Calculated properties

- AgTeF$_6$ (space group Fm$\bar{3}$m): hybrid DFT (HSE06) density of states within about 0.2 eV of the Fermi energy 0.203 states/eV per atom
- ordered Sc$_{0.5}$Al$_{0.5}$N (space group R3m): DFT (LDA) (remark: doubtful) direction-averaged hole mass m$_h$ (harmonic mean) 3.778 mₑ
- LiSrAs (space group P4/nmm), constrained to the LiSrP lattice: SCAN calculated E$_g$^dir 1.024 eV
- LiAgGa$_2$S$_4$ (space group I$\bar{4}$2m): DFT-PBEsol elastic-constant Debye temperature T$_D$ 295.9 K
- NaCu$_2$PSe$_2$S$_2$ (space group Fmm2): PBEsol+U calculated band gap 1.6 eV
- ordered Cd$_{0.8}$Hg$_{0.2}$Te (space group R3m), at 8 gigapascals: DFT-PBEsol (remark: without LO-TO splitting) highest optical phonon frequency at Γ 190 cm⁻¹
- Mn$_3$Fe$_2$RuNi$_3$Ga$_3$ (space group Imm2): hybrid DFT (HSE06) (remark: doubtful) E$_{form}$ -0.2 eV/atom
- zinc-blende AlP (space group F-43m), -1% biaxial strain in the (110) plane: PBEsol on HSE06 bands + spin-orbit coupling isotropically averaged electron mobility μ$_e$ at 300 K 611.6 cm² V⁻¹ s⁻¹, average electron mobility in the strained plane at 300 K 478.4 cm² V⁻¹ s⁻¹, electron drift mobility at 300 K, perpendicular to the strain plane 877.9 cm² V⁻¹ s⁻¹, direction-averaged hole drift mobility at 300 K 150.1 cm² V⁻¹ s⁻¹, mean in-plane hole mobility at 300 K (plane of strain) 203.2 cm² V⁻¹ s⁻¹, hole mobility μ$_⊥$ at 300 K (perpendicular to the strain plane) 43.80 cm² V⁻¹ s⁻¹ [expt.: unstrained AlP (zincblende, F-43m): electron mobility 80 cm²/(V s) (300 K, high purity)]
- KLiTe (space group P$\bar{6}$m2): DFT-PBEsol static dielectric constant κ 8
- Ge5C3 (space group Cm), +1% biaxial strain in the (001) plane: DFT-PBEsol volume 14 Å³ per atom
- NbGaF$_6$ (space group P312), under biaxial strain of +1.6% in the (0001) plane, other dimensions fixed: HSE03 calculated E$_g$^dir 4.109 eV
- HfPt$_2$Si$_2$ (space group I4/mmm), constrained to the HfNi$_2$Si$_2$ lattice: SCAN density of states within about 0.2 eV of the Fermi energy 0.426 states/eV per atom